Sr2TiSiO6 [Fm-3m] | DFT (r2SCAN) | volume: 11 Å³ per atom
Cu2AgP2 [P21/c] | r2SCAN+rVV10 | volume: 15 Å³ per atom
Ba2CuSb [Fm-3m] | r2SCAN+rVV10 | shear modulus: 17 GPa | Young's modulus: 44 GPa
ScNb3Fe8 [P3m1] | DFT (r2SCAN) | volume: 14 Å³ per atom
Cu5Sc2AlF24 [P2/m] | r2SCAN+U | density: 2.84 g/cm³ | energy above competing phases: 33 meV/atom
La7Ti4OsO21 [P3c1] | r2SCAN+U | volume: 12 Å³ per atom
Mg2ZnO3 [R3m] | DFT (r2SCAN) | density: 3.80 g/cm³ | energy above competing phases: 79 meV/atom | cohesive energy: 4.68 eV/atom
MgMnO2 [R-3m] | r2SCAN+U | bulk modulus: 163 GPa